Calculations on Li₂HgMnCl₆ in R3, #146 with r²SCAN+U yield an effective mass of conduction electrons within the a–b plane of 0.76 m0 and an electron effective mass along c of 0.70 m0.
With r²SCAN+U, we obtain for NiGa2SnO6 in R3 an effective mass of conduction electrons within the a–b plane of 0.26 m0 and an electron effective mass along c of 0.27 m0.